Calculated properties

[PBEsol] α-cristobalite SiO₂(101) with a single-silanol density of 4.9 nm⁻², band of the bend of OH bonded to Si (mixed with the Si-O stretch of OH bonded to Si; the lower in wavenumber of 2 such; one mode per cell) at the reacting site before the step O-HfCl3* + NH3 → O-HfCl2(NH2)* + HCl (earlier: HfCl4 binds at O-H and loses Cl as HCl), cell area 1.6 nm² (remark: not checked against measurements): IIR per cell (E ⊥ surface) = 85 km/mol